r2SCAN meta-GGA run on Co3O2F4 (P42/mnm) finished: mass per unit volume = 4.97 g/cc, atomization energy per atom = 4.44 eV/atom
r2SCAN meta-GGA run on Be4Ge5Sb6Te (F-43m) finished: mass per unit volume = 5.28 g/cc, formation energy with respect to competing phases = 11 meV atom⁻¹, atomization energy per atom = 3.31 eV/atom, Fermi-level density of states = 0.01 per eV per atom